First-principles data

[r2SCAN meta-GGA] La2Be2SiO7 (C2/c): atomic volume = 11 Å³/atom
[r2SCAN meta-GGA] Sc8TlSe3S9 (Pm, monoclinic): volumetric mass density = 3.75 g/cm^3, formation energy ΔE_cp relative to the most competing phases = 18 meV/atom, E_coh = 5.29 eV/atom, density of states at the Fermi level = 0.19 per eV per atom
[r2SCAN+rVV10] Zn7Cu4PdRh4Ge2 (P4/mmm, tetragonal): modulus of rigidity (G) = 57 GPa, Young modulus = 153 GPa
[r2SCAN meta-GGA] SrBaGeO4 (Pnma, orthorhombic): atomic volume = 16 Å³/atom
[HSE06 hybrid DFT] GaN (R-3): formation energy per atom = -0.4 eV/atom; vs expt.: GaN (P63mc): formation enthalpy -160 kJ/mol
[HSE06 hybrid DFT] Ag3PaO4 (C2/m): calculated band gap E_g = 1.9 eV
[GGA-PBEsol] HfHgO3 (Pnma, orthorhombic): net spin moment = 0.0 μB/atom
[r2SCAN meta-GGA] CuLuSe2 (P2/m, monoclinic): formation energy per atom = -1.4 eV/atom
[HSE06, as a correction to r2SCAN+rVV10] Mg4CdTe5 (Cm), (010) surface, against: water: HSE06-calculated ionization energy (IE) = 6.20 eV, EA (HSE06) = 3.13 eV
[GGA-PBEsol] Hf3GeB4 (11-20) (P-6m2, hexagonal): E_surf = 2.9 J m⁻²
[r2SCANh] MoV7Ta7PoO40 (Cm, monoclinic): volumetric mass density = 4.59 g/cm^3, formation energy ΔE_cp relative to the most competing phases = 12 meV/atom
[r2SCAN meta-GGA] Hf2Zr5N8 (R-3m): volumetric mass density = 8.45 g/cm^3, formation energy ΔE_cp relative to the most competing phases = 75 meV/atom, E_coh = 7.14 eV/atom, density of states at the Fermi level = 0.23 per eV per atom
[r2SCAN meta-GGA] MoCa2SrO6 (P-1, triclinic): net spin moment = 0.0 μB/atom
[r2SCAN+rVV10] Zn2O3H3Cl (Pnma, orthorhombic): net spin moment = 0.0 μB/atom
[GGA-PBEsol] Sn5Sb6 (R-3m, rhombohedral): modulus of rigidity (G) = 23 GPa, Young modulus = 61 GPa
[r2SCAN meta-GGA] Sn2Zr2HfN2 (R-3m, rhombohedral): volumetric mass density = 8.94 g/cm^3, E_coh = 6.02 eV/atom, density of states at the Fermi level = 0.189 per eV per atom
[r2SCAN meta-GGA] W2VO6 (P42/mnm, tetragonal): maximum local magnetic moment = 1.51 Bohr magnetons, saturation magnetization = 0.00 T, abs((N_↑ − N_↓)/(N_↑ + N_↓)) at E_F = 0.00 %, magnetic energy difference ΔE = E_other − E_FM (lowest-energy other order) = -32 meV per magnetic atom
[r2SCAN+rVV10, against HSE06's band edges] Mo3HfCl10 (C2/m, monoclinic), S_Cl: defect donor level below the conduction band edge = 3.56 eV, acceptor charge transition level referenced to the VBM = 1.51 eV, deepest defect transition level, from the nearer of the VBM and CBM = 1.51 eV, peak position of the acceptor luminescence band = 1.98 eV, classical capture barrier = 2.44 eV
[r2SCAN meta-GGA] HfZrSe (P4/nmm): volumetric mass density = 9.19 g/cm^3, formation energy ΔE_cp relative to the most competing phases = 159 meV/atom, E_coh = 5.76 eV/atom, density of states at the Fermi level = 0.49 per eV per atom
[r2SCAN meta-GGA] Be5Ge2Si3N10 (Pna21, orthorhombic): formation energy per atom = -1.1 eV/atom
[r2SCAN meta-GGA] Tl2Zr3N2 (0001) (R-3m, rhombohedral) (remark: on (0001), next to Tl): E_FS(H2 dissociation, adjacent fragments, r²SCAN) = 0.61 eV
[r2SCAN meta-GGA] RuLu3C (P4/mmm, tetragonal): net spin moment = 0.0 μB/atom
[r2SCAN+rVV10, without spin-orbit coupling, averaged at 300 K, over all directions] Pr6OsBr10 (P-1): average hole effective mass = 4.19 m_0
[HSE06 hybrid DFT] FeSi5P12O42 (P-1, triclinic): calculated band gap E_g = 1.7 eV
[GGA-PBEsol] Hf5Ge3B (10-10) (P63/mcm, hexagonal): work function φ = 4.5 eV
[r2SCAN meta-GGA] SnAl2MgN4 (102) (I-4, tetragonal): E_surf = 2.2 J m⁻²
[r2SCAN meta-GGA] OsAc5S4 (C2/m, monoclinic): volumetric mass density = 8.20 g/cm^3, E_coh = 5.56 eV/atom, density of states at the Fermi level = 0.55 per eV per atom
[r2SCAN meta-GGA] TlZr2ScB5 (P-3m1, trigonal): atomic volume = 12 Å³/atom
[HSE06 hybrid DFT] ZnHg2O3 (Cmc21, orthorhombic): calculated minimum vertical gap between the valence and conduction bands = 0.05 eV
[rev-vdW-DF2] Cu4Ba3 (R-3m, rhombohedral): volumetric mass density = 5.28 g/cm^3, formation energy ΔE_cp relative to the most competing phases = -1 meV/atom, density of states at the Fermi level = 0.56 per eV per atom
[r2SCAN meta-GGA] Al3IrZr2 (R-3m, rhombohedral): volumetric mass density = 7.41 g/cm^3, formation energy ΔE_cp relative to the most competing phases = 20 meV/atom, E_coh = 5.71 eV/atom, density of states at the Fermi level = 0.51 per eV per atom
[r2SCAN meta-GGA] Sn4Cu5Ni2Sb4 (Cm, monoclinic): volumetric mass density = 8.08 g/cm^3, formation energy ΔE_cp relative to the most competing phases = 43 meV/atom, E_coh = 3.50 eV/atom, density of states at the Fermi level = 0.40 per eV per atom